Within vdW-DF-cx, Cs1 O4 P1 Rb2 (No. 121) (remark: doubtful) is found to have a directional harmonic mean hole mass ⟨1/mh*⟩⁻¹ of 3.528 m_0. hexagonal WO3 (P6/mmm) (+1.12% shear strain between [1-100] and [0001]) was studied in DFT-r2SCAN (remark: doubtful), where its directional harmonic mean hole mass ⟨1/mh*⟩⁻¹ equals 1.839 m_0. Ag2 Hf1 Rb2 Se4 (No. 21) was studied in DFT-r2SCAN, where its directional harmonic mean hole mass ⟨1/mh*⟩⁻¹ equals 0.766 m_0, its G_Hill equals 11.22 GPa, its E_Hill equals 28.96 GPa, its Poisson's ratio (Hill) equals 0.290 and its isotropic aggregate VP equals 2.661 km s⁻¹. C23H6F10O2S2 (P-1) (at 1 GPa) was studied in HISS (remark: doubtful), where its directional harmonic mean hole mass ⟨1/mh*⟩⁻¹ equals 2.067 m_0. Within DFT-PBEsol, Cd1 F8 Mg3 (No. 65) ((100) biaxial strain, ε = +1.5%) (remark: doubtful) is found to have a directional harmonic mean hole mass ⟨1/mh*⟩⁻¹ of 1.597 m_0. Within r2SCAN+D3(BJ), C4H10N2O4 (No. 56) ((010) biaxial strain, ε = -1%) (remark: doubtful) is found to have a directional harmonic mean hole mass ⟨1/mh*⟩⁻¹ of 6.400 m_0. Cs1 K1 Se1 Te1 (No. 156) (lattice parameters set to CsRbTeSe values) was studied in MS1, where its directional harmonic mean hole mass ⟨1/mh*⟩⁻¹ equals 2.020 m_0. Within SOGGA11, Mo3WO12 (Cm) (+2% biaxial strain in the (001) plane) (remark: doubtful) is found to have a directional harmonic mean hole mass ⟨1/mh*⟩⁻¹ of 2.173 m_0.